[PBE0-D3(BJ)] gaseous [Y(NHtBu)3]2: shortest Y-N bond length (center to ligand) = 2.164 Å, longest Y–N coordination distance at the Y center = 2.373 Å, IAO atomic charge at the Y center = 1.24 e, net atomic charge of the central yttrium atom by Bader partitioning = 2.12 e, internuclear distance between the central atoms = 3.535 Å